compound; space group; case; method; remark; result
GaBa5; P4/mmm; (110) facet, 11.7 Å film; rVV10; -; density of states within about 0.2 eV of the Fermi level 1.662 states/eV per atom
Mo2VB2; P4/mbm; (101) facet, 6.9 Å film; DFT-r2SCAN; -; density of states within about 0.2 eV of the Fermi level 0.548 states/eV per atom
AlAgCoTi; P4mm; -; DFT-PBEsol; -; "density of states within about 0.2 eV of the Fermi level 0.889 states/eV per atom; mean Fermi velocity 2.481 10⁵ m/s; shear modulus (Hill average) 55.46 GPa; Young's modulus (Hill average) 147.6 GPa; elastic constant C11 195.5 GPa; elastic constant C12 118.3 GPa"
Mo2C; Pnnm; (010) facet, 5.2 Å film; DFT-PBEsol; -; density of states within about 0.2 eV of the Fermi level 0.891 states/eV per atom
RuTlCs2F6; Fm-3m; -; DFT-r2SCAN; doubtful: the run may have ended in a false, metastable or unconverged electronic or spin state; "density of states within about 0.2 eV of the Fermi level 0.830 states/eV per atom; spin polarisation near the Fermi level -100 %"
PdHf2H2; I4/mmm; (101) facet, 9.2 Å film; r2SCAN+SOC; -; density of states within about 0.2 eV of the Fermi level 0.596 states/eV per atom
Al4ZnIr5; P4/mmm; (110) facet, 8.4 Å film; DFT-r2SCAN; -; density of states within about 0.2 eV of the Fermi level 0.484 states/eV per atom
Ni3Ti3GeSi2; P-62m; (10-10) facet, 15.8 Å film; HSEsol; -; density of states within about 0.2 eV of the Fermi level 0.348 states/eV per atom
WNbB; Cmcm; (100) facet, 8.1 Å film; DFT-PBEsol; -; density of states within about 0.2 eV of the Fermi level 0.752 states/eV per atom
NiPdCo2; P-6m2; -; DFT-PBEsol; -; "density of states within about 0.2 eV of the Fermi level 1.117 states/eV per atom; spin polarisation near the Fermi level -68.42 %; shear modulus (Hill average) 89.99 GPa; Young's modulus (Hill average) 237.8 GPa; elastic constant C11 362.0 GPa; elastic constant C12 166.7 GPa"
ZnRh2Y2; Immm; (010) facet, 5.8 Å film; DFT-r2SCAN; doubtful; density of states within about 0.2 eV of the Fermi level 0.464 states/eV per atom
GaSb; -; (100) film, about 14 Å thick, with As for the outermost Sb; DFT-HSE06; -; density of states within about 0.2 eV of the Fermi level 0.312 states/eV per atom